Calculations on a Ta atom (bonded to 5 N at 2.22 to 2.28 Å; 1.8 Å from the defect's centre; 4.4 Å into the electrode from the electrode's outer plane) at an N vacancy (4.4 Å into the electrode from the electrode's outer plane) in a stack of TaN(001)–amorphous Al₂O₃–TaN(001) junction with O added at an areal density of 4.8 nm⁻² with LAK ΔSCF on r²SCAN geometries (remark: atoms' shifts narrowly missed their lab check; one small model of the interface; the stack has a lower, rebuilt form) yield a core-level Ta 4f binding-energy shift (relative to the same atom without the defect) of -0.71 eV.